{"compound": "(111) face of bare aluminum", "system": "ordered monolayer of the alkyne C14H26 (R-C≡CH → RCC* + ½ H2, R = dodecyl), 4.15 × 10¹⁴ molecules/cm², 2 per cell", "method": "BEEF-vdW on rev-vdW-DF2 geometries", "remark": "not checked against measurements; a thicker slab binds a little more weakly", "grafting energy per molecule from the vapour onto the ungrafted surface (favourable when negative) [eV]": -1.14}
{"compound": "(111) face of bare platinum", "system": "ordered monolayer of the alkyne C8H6 (R-C≡CH → RCC* + ½ H2, R = phenyl), 4.28 × 10¹⁴ molecules/cm², 2 per cell", "method": "BEEF-vdW on rev-vdW-DF2 geometries", "remark": "not checked against measurements", "grafting energy per molecule from the vapour onto the ungrafted surface (favourable when negative) [eV]": -0.94, "φ (uncoated substrate) [eV]": 5.92}
{"compound": "bare (110)-oriented NiAl surface", "system": "ordered monolayer of the thiol C12H23F3S (R-SH → RS* + ½ H2, R = 12,12,12-trifluorododecyl), 3.46 × 10¹⁴ molecules/cm², 2 per cell", "method": "r2SCAN+rVV10 on rev-vdW-DF2 geometries", "remark": "not checked against measurements", "grafting energy per molecule from the vapour onto the ungrafted surface (favourable when negative) [eV]": -2.26, "φ (uncoated substrate) [eV]": 4.86}
{"compound": "(111) face of bare iridium", "system": "ordered monolayer of the thiol C6H5F9S (R-SH → RS* + ½ H2, R = 1H,1H,2H,2H-perfluorohexyl), 3.14 × 10¹⁴ molecules/cm², 2 per cell", "method": "optB88-vdW on rev-vdW-DF2 geometries", "remark": "not checked against measurements; a thicker slab probably binds a little more strongly", "grafting energy per molecule from the vapour onto the ungrafted surface (favourable when negative) [eV]": -2.35}
{"compound": "diamond(111) with each outermost C atom bearing one H", "system": "ordered monolayer of the alkene C14H28 (C-H* + R-CH=CH2 → C-CH2CH2R*, R = dodecyl), 4.56 × 10¹⁴ molecules/cm², 1 per cell", "method": "BEEF-vdW on rev-vdW-DF2 geometries", "remark": "not checked against measurements", "grafting energy per molecule from the vapour onto the ungrafted surface (favourable when negative) [eV]": -0.69}
{"compound": "H-passivated Si(110) surface with one H per top-layer Si", "system": "ordered monolayer of the alkyne C12H5F17 (Si-H* + R-C≡CH → Si-CH=CHR*, R = 1H,1H,2H,2H-perfluorodecyl), 3.19 × 10¹⁴ molecules/cm², 2 per cell", "method": "BEEF-vdW on rev-vdW-DF2 geometries", "remark": "not checked against measurements", "grafting energy per molecule from the vapour onto the ungrafted surface (favourable when negative) [eV]": -2.68}
{"compound": "clean β-Ga2O3 (010) surface", "system": "ordered monolayer of the thiol C4H10S (R-SH → RS* + H*, R = butyl, H* on a surface anion), 1.46 × 10¹⁴ molecules/cm², 1 per cell", "method": "BEEF-vdW on rev-vdW-DF2 geometries", "remark": "not checked against measurements; the uncoated surface has a lower, rebuilt form", "grafting energy per molecule from the vapour onto the ungrafted surface (favourable when negative) [eV]": -2.62}
{"compound": "pristine (001) facet of monoclinic-phase ZrO2", "system": "ordered monolayer of the thiol C8H18S (R-SH → RS* + H*, R = octyl, H* on a surface anion), 3.73 × 10¹⁴ molecules/cm², 1 per cell", "method": "BEEF-vdW on rev-vdW-DF2 geometries", "remark": "not checked against measurements; the surface may rebuild to a lower form", "grafting energy per molecule from the vapour onto the ungrafted surface (favourable when negative) [eV]": -1.31}
{"compound": "bare θ-TaN(0001), ending in Ta", "system": "ordered monolayer of the carboxylic acid C13H26O2 (R-COOH → RCOO* + ½ H2, R = dodecyl), 4.48 × 10¹⁴ molecules/cm², 1 per cell", "method": "BEEF-vdW on rev-vdW-DF2 geometries", "remark": "not checked against measurements; the uncoated surface has a lower, rebuilt form; a carboxylate has bent over, and binds through its carbon too", "grafting energy per molecule from the vapour onto the ungrafted surface (favourable when negative) [eV]": -3.23}
{"compound": "bare (10-10)-oriented GaN surface", "system": "ordered monolayer of the carboxylic acid C7H6O2 (R-COOH → RCOO* + H*, R = phenyl, H* on a surface anion), 2.43 × 10¹⁴ molecules/cm², 2 per cell", "method": "BEEF-vdW on rev-vdW-DF2 geometries", "remark": "not checked against measurements", "grafting energy per molecule from the vapour onto the ungrafted surface (favourable when negative) [eV]": -3.39}
{"compound": "clean wurtzite ZnO(10-10)", "system": "ordered monolayer of the carboxylic acid C8H8O2 (R-COOH → RCOO* + H*, R = benzyl, H* on a surface anion), 2.39 × 10¹⁴ molecules/cm², 2 per cell", "method": "r2SCAN+rVV10 on rev-vdW-DF2 geometries", "remark": "not checked against measurements", "grafting energy per molecule from the vapour onto the ungrafted surface (favourable when negative) [eV]": -3.17}
{"compound": "bare tetragonal W2N(001), of the β-Mo2N type", "system": "ordered monolayer of the thiol C10H5F17S (R-SH → RS* + ½ H2, R = 1H,1H,2H,2H-perfluorodecyl), 2.18 molecules per nm², 2 per cell", "method": "optB88-vdW on rev-vdW-DF2 geometries", "remark": "not checked against measurements; the uncoated surface has a lower, rebuilt form", "grafting energy per molecule from the vapour onto the ungrafted surface (favourable when negative) [eV]": -3.20}
{"compound": "(100) face of bare copper", "system": "ordered monolayer of the carboxylic acid C13H23F3O2 (R-COOH → RCOO* + ½ H2, R = 12,12,12-trifluorododecyl), 3.16 × 10¹⁴ molecules/cm², 1 per cell", "method": "r2SCAN+rVV10 on rev-vdW-DF2 geometries", "remark": "not checked against measurements", "grafting energy per molecule from the vapour onto the ungrafted surface (favourable when negative) [eV]": -2.17, "φ (uncoated substrate) [eV]": 4.66}
{"compound": "(111) face of bare gold", "system": "ordered monolayer of the phosphonic acid C6H7O3P (R-PO(OH)2 → RPO3* + H2, R = phenyl), 3.43 × 10¹⁴ molecules/cm², 1 per cell", "method": "BEEF-vdW on rev-vdW-DF2 geometries", "remark": "not checked against measurements; without the herringbone reconstruction", "grafting energy per molecule from the vapour onto the ungrafted surface (favourable when negative) [eV]": 1.35, "φ (uncoated substrate) [eV]": 5.37}
{"compound": "4H-SiC(0001), with one OH on each top Si atom", "system": "ordered monolayer of the aminosilane C16H21NSi (O-H* + R-SiMe2(NMe2) → O-SiMe2R* + HNMe2, R = biphenyl-4-yl), 3.05 molecules per nm², 2 per cell", "method": "BEEF-vdW on rev-vdW-DF2 geometries", "remark": "not checked against measurements; on the hexagonally stacked one of this polytype's two terraces", "grafting energy per molecule from the vapour onto the ungrafted surface (favourable when negative) [eV]": 0.20}
{"compound": "(110) face of bare tantalum", "system": "ordered monolayer of the phosphonic acid C10H6F17O3P (R-PO(OH)2 → RPO3* + H2, R = 1H,1H,2H,2H-perfluorodecyl), 2.61 × 10¹⁴ molecules/cm², 1 per cell", "method": "BEEF-vdW on rev-vdW-DF2 geometries", "remark": "not checked against measurements", "grafting energy per molecule from the vapour onto the ungrafted surface (favourable when negative) [eV]": -4.33, "φ (uncoated substrate) [eV]": 5.01}